compound, space group, case, method, result
VGa, Cmcm, -0.75% biaxial strain in the (001) plane, r²SCAN, d_max from V to its first coordination shell 2.887 Å; (001) out-of-plane strain 0.757 %
trizinc divanadate (Zn3V2O8), No. 2, external pressure of 10 GPa, r²SCAN, d_max from V to its first coordination shell 1.728 Å; (V − V0)/V0 -14.49 %
intermetallic VPd2, No. 71, "ε_[001] = -0.8%, uniaxial", r²SCAN, d_max from V to its first coordination shell 2.763 Å; ⟨ε⊥⟩ 0.271 %